Calculated properties

Q: What does r²SCAN+rVV10 give for a w-Zn0.67Mg0.33O(0001) capacitor (Mo(110) electrodes, shorted, V = 0) (d = 8 cation planes, chain-ordered alloy (zigzag chains of the minority cation), bcc Mo with in-plane lattice fixed to the film's, single domain) (remark: not checked against measurements; the electrode is strained by up to 5.3%; an interface reacted; carriers spilled into the film in r2SCAN+rVV10, so barriers and fields reflect a pinned band edge, not the interface)?
A: The out-of-plane polarization in the film's middle as a share of the bulk's is 102 %.

Task: estimate the RPBE ΔSCF on r²SCAN+rVV10 geometries result for a Cl atom (bonded to Nb, and to Ir of the surface; one of 4 alike) of intact adsorbed NbCl5 on uncovered (111) face of iridium (surface coverage 0.98 nm⁻²) (remark: not checked against measurements).
Answer: core-level Cl 2p3/2 binding-energy shift (relative to Cl bonded to Nb in gaseous NbCl5, a mean over 5 such atoms, after adding the adsorbate-free surface's work function) -2.18 eV

Q: What does PBEsol on r²SCAN geometries give for a Zn atom occupying a Rh lattice site in RhSi (Pnma, orthorhombic) (rich limits from the elemental reference phases or the onset of spontaneous vacancy formation, neglecting secondary compound phases) (remark: not checked against measurements)?
A: The solution energy (Rh-rich, Zn from bulk Zn) is 2.10 eV and the solution energy (Si-rich, Zn from bulk Zn) is 0.33 eV.

Task: estimate the HSE06 result for Zn-on-Hf substitutional defect near the amorphous HfO2/amorphous InGaZnO4 heterointerface (site 2.6 Å deep on the a-HfO2 side of interface 2, coordinated by 6 O, EF = E_VBM(a-InGaZnO4), μ_Zn and μ_Hf from bulk hcp Zn and hcp Hf) (remark: one site in one model; includes a wider rearrangement of the stack; not converged with the cell's size; a hybrid's energy for a metal is a doubtful reference; not checked against measurements).
Answer: formation energy (charge +2) 6.63 eV and formation energy (charge +1) 7.15 eV

Q: What does DD-r²SCAN give for a C atom occupying an O lattice site in ferroelectric orthorhombic HfO2 (O site, CN = 4 (Hf), d_avg = 2.18 Å, M = 0 μB (q = +6), 1 μB (q = +5), metastable at q = +6) (remark: it has rearranged away from the named sites; one charge is never the lowest (negative U); an unsure charge correction; a lower structure may be missing)?
A: The transition level above valence band (+6/+5) is 2.25 eV and the transition level below conduction band (+6/+5) is 4.63 eV.

Q: What does r²SCAN-D4//ωB97X-D3(BJ) give for the gas-phase dissociative ionization e⁻ + Cu(nacnac)(NCMe) → Cu(NCMe)⁺ + nacnac + 2 e⁻ (NCMe: acetonitrile, nacnac: N,N'-dimethyl-2,4-pentanediiminato) (remark: not checked against measurements)?
A: The thermochemical threshold energy at 0 K is 10.17 eV.

Q: What does RPBE on r²SCAN geometries give for Ru diffusing by the vacancy mechanism in TiAl3 (I4/mmm, tetragonal) (starting from an Ru_Al–V_Al pair, whose minimum-energy arrangement puts Ru on the Ti sublattice) (remark: not checked against measurements; an upper bound; activation energies built on it missed their lab check)?
A: The migration barrier (within the (001) plane) is 1.51 eV, the upper bound on the migration barrier (in all three dimensions) is 2.05 eV and the top of the highest hop in which the guest moves (above the lowest guest-vacancy pair) is 1.46 eV.

Task: estimate the HSE06 ΔSCF on r²SCAN geometries result for a C atom occupying an O lattice site neighboring a Ta atom occupying a Hf lattice site in HfZrO4 (Pc, monoclinic) (polar orthorhombic phase, Hf and Zr in alternate (001) planes, charge -1, on the O site with 2 Hf at 2.12 to 2.24 Å and 2 Zr at 2.15 to 2.26 Å, atom: C with 1 Ta at 1.94 Å, 2 Zr at 2.15 to 2.22 Å and 1 Hf at 2.22 Å, part of the defect) (remark: such values missed their lab check).
Answer: core-level C 1s binding-energy shift (relative to C on O's site at charge -2) 0.71 eV

Q: What does transition-state theory with Eckart tunneling on PBE0-D3(BJ)//ωB97X-D3(BJ) give for the gas-phase ligand exchange MoCp2Cl2 + Si2H6 → MoHCp2Cl + SiH3SiH2Cl (remark: not checked against measurements)?
A: The log10 of the rate constant in cm³ molecule⁻¹ s⁻¹ (100 °C, high-pressure limit) is -33.3, the log10 of the rate constant in cm³ molecule⁻¹ s⁻¹ (200 °C, high-pressure limit) is -29.5, the log10 of the rate constant in cm³ molecule⁻¹ s⁻¹ (300 °C, high-pressure limit) is -27.0 and the log10 of the rate constant in cm³ molecule⁻¹ s⁻¹ (400 °C, high-pressure limit) is -25.2.

Q: What does r²SCAN give for one excess Si atom in NbB2 (P6/mmm, hexagonal) (in a B site, the original B pushed off it)?
A: The magnetic moment of Si is 0 μB, the relaxation volume is 19.2 Å³ and the shortest Si-B distance is 1.95 Å.

Task: estimate the r²SCAN with half a core hole result for an O atom (neighbours In at 2.13 Å (which has 6 O), In at 2.14 Å (5 O), In at 2.16 Å (6 O)) in amorphous InGaO_x (In/Ga = 1/1) (melt-quench model no. 5, without defects, 1 eV smearing, energy calibration from the experimental ZnO peak position) (remark: such values missed their lab check; a learned potential made the glass).
Answer: onset of the O K-edge absorption (where the cross-section reaches 0.25 Mb) 531.21 eV, centroid of the O K-edge absorption (over 528 to 548 eV) 538.23 eV, peak energy of the O K-edge absorption (1st of 3 peaks) 533.3 eV, peak energy of the O K-edge absorption (2nd of 3 peaks) 538.2 eV and peak energy of the O K-edge absorption (3rd of 3 peaks) 540.2 eV

Task: estimate the r²SCAN result for a Zn atom (bonded to 4 O; 3.90 Å from the defect) at interstitial H (charge -1; as H on metal; nearest metals Zn at 1.7 Å, Zn at 1.7 Å, Zn at 1.7 Å, Zn at 3.3 Å and Zn at 3.4 Å) in amorphous In-Zn oxide (In:Zn = 1:5) (remark: such values missed their lab check; a learned potential made the glass; usually not the lowest form at this charge).
Answer: quadrupole coupling C_Q of ⁶⁷Zn 13.8 MHz and field-gradient asymmetry η 0.55

Task: estimate the r²SCAN+rVV10 result for a surface Cu atom (bonded to 7 Cu, and to Cl of the adsorbate; 0.1 Å above the adsorbate-free surface's top heavy atom; one of 2 alike) beside the adsorbed product of the step MoO2Cl2 → MoO2Cl* + Cl* on uncovered (110) face of copper (surface coverage 0.93 nm⁻²) (remark: not fully relaxed in its magnetic state; the product may have lower forms).
Answer: shortest bond length Cu-Cu 2.48 Å, longest bond length Cu-Cu 2.57 Å and bond length Cu-Cl (to the adsorbate) 2.24 Å

Q: What does r²SCAN give for an H atom (neighbours Zn at 1.64 Å (which has 3 O), Zn at 1.73 Å (3 O); nearest O at 2.67 and 2.71 Å) at an O vacancy with one H 2.3 Å away (charge -1; as H on metal; the missing O was bonded to 1 In, 1 Ga and 1 Zn; the metals nearest to the vacant site are Ga at 1.6 Å, In at 1.8 Å, Zn at 2.6 Å, Zn at 2.9 Å and Ga at 3.4 Å) in amorphous In-Ga-Zn-O (In:Ga:Zn = 2:1:1) (remark: such values missed their lab check, which had only other elements; a learned potential made the glass; metals trap two of the electrons, and in HSE06 such forms are almost never as stable as charge +1)?
A: The quadrupole coupling C_Q of ²H is 0.075 MHz and the field-gradient asymmetry η is 0.24.

Q: What does HSE06 ΔSCF on r²SCAN+rVV10 geometries give for a surface In atom (bonded to 5 O, and to F of the adsorbate; 0.8 Å below the adsorbate-free surface's top heavy atom; one of 2 alike) beside reacted XeF2 (split into FXe (on O) and F (on In)) on bare bixbyite In2O3(111) (coverage 0.56 per nm²) (remark: its lab check passed, but had no case like this; other products may be lower)?
A: The core-level In 3d5/2 binding-energy shift (relative to the substrate's own line) is 0.17 eV.

Q: What does PBEsol on HSE06 geometries give for a Sc atom occupying a Si lattice site in 3C-SiC (F-43m, cubic) (3C polytype, charge 0, spin 1/2, about C3v symmetry, nucleus: Si with 4 C at 1.84 to 1.90 Å, 3.86 Å from the atom with the most spin, mean of 6 alike)?
A: The net spin on the atom (in its Voronoi cell) is 0.001 electrons.

Task: estimate the r²SCAN on r²SCAN+rVV10 geometries result for the adsorbed product of the step O-VOCl2* + H2O → O-VCl2(OH)2* (earlier: VOCl3 binds at O-H and loses Cl as HCl) on α-cristobalite SiO2(101) with 4.9 single silanols per nm² (coverage 0.61 per nm²) (remark: the product may have lower forms).
Answer: shift of the vacuum level by the adsorbate (relative to the adsorbate-free surface) 0.16 eV

Q: What does HSE06 on r²SCAN geometries give for a Ga atom (neighbours O at 1.98, 2.01, 2.03, 2.07 and 2.32 Å; H at 1.59 Å; nearest metal In at 3.20 Å; 1.59 Å from the defect) at interstitial H (charge -1; as H on metal; nearest metals Ga at 1.6 Å, Ga at 2.9 Å, In at 3.0 Å, Zn at 3.5 Å and Ga at 3.5 Å) in amorphous In-Ga-Zn-O (In:Ga:Zn = 3:2:1) (remark: such values missed their lab check; a learned potential made the glass; usually not the lowest form at this charge; the sign means little, as η is near 1)?
A: The quadrupole coupling C_Q of ⁷¹Ga is -30.3 MHz and the field-gradient asymmetry η is 0.95.

Q: What does RPBE give for a lone Al atom adsorbed on Co(0001) with both in-plane lattice constants expanded by 1.5%?
A: The distance to the nearest Co atom (at its lowest site) is 2.42 Å, the height above the clean surface's outermost atom (at its lowest site) is 1.91 Å, the Bader charge (at its lowest site) is 0.80 e, the magnitude of its Hirshfeld spin moment (at its lowest site) is 0.04 μB and the energy in the hcp hollow less that in the fcc hollow is 0.029 eV.

Task: estimate the r²SCAN+rVV10 result for 12.5 cat.% La + 6.25 cat.% Si co-doped tetragonal HfO2 (P42/nmc) with compensating O vacancies on 3.12% of O sites (zero pressure, one Hf26La4Si2O62 SQS) (remark: the tetragonal cell is distorted, and is tetragonal only on average).
Answer: effective coordination number of La 7.6, mean bond length of La 2.431 Å, effective coordination number of Hf 6.6, mean bond length of Hf 2.139 Å, effective coordination number of Si 4.1 and mean bond length of Si 1.657 Å

Q: What does HISS give for H_i near the a-HfO2/a-In2O3 interface (depth of 2.3 Å in amorphous In2O3 from interface 1, 1 O neighbor(s) in charge state +1, 2 In neighbor(s) in charge state -1, EF = E_VBM of a-In2O3, referenced to molecular H2) (remark: one site in one model; includes a wider rearrangement of the stack; not checked against measurements)?
A: The formation energy (charge +1) is -4.05 eV.

Q: What does r²SCAN give for a Ga atom (bonded to 4 O at 1.83 to 1.88 Å) (the higher in coupling of 2 such) in amorphous GaZnO_x (Ga/Zn = 1/1) (non-defective cell, melt-quench realization 3) (remark: such values missed their lab check; a learned potential made the glass)?
A: The quadrupole coupling C_Q of ⁷¹Ga is 12.2 MHz and the field-gradient asymmetry η is 0.31.

Q: What does r²SCAN+rVV10 give for the band of the torsion of CH3 bonded to three Ru (mixed with the rock of CH3 bonded to three Ru; one mode per cell) at the reacting site after the step InMe3 → InMe2* + Me* on uncovered (0001) face of ruthenium (A_cell = 1.0 nm²) (remark: such values missed their lab check in r2SCAN+rVV10; the product may have lower forms)?
A: The harmonic wavenumber is 473 cm-1 and the harmonic wavenumber with D in place of H is 335 cm-1.

Q: What does DD-RSH-CAM give for a C atom occupying an As lattice site in luzonite Ga3AlAs4 (atomically ordered alloy) (remark: this method missed its lab check)?
A: The highest stable charge is 0.00 e and the lowest stable charge is -1 e.